Calculated properties

Compound; Case; Theory; Closest N(ads)–Rh(surf) contact [angstrom]; Closest O(ads)–Rh(surf) contact [angstrom]; N-N bond length of the adsorbed species [angstrom]; Length of the N–O bond in the adsorbed state [angstrom]
N2O adsorbed on Rh(111) precovered with 3.0 CH2CHCH2 per nm²; 1.01 nm² cell; rev-vdW-DF2; 1.99; 2.06; 1.21; 1.36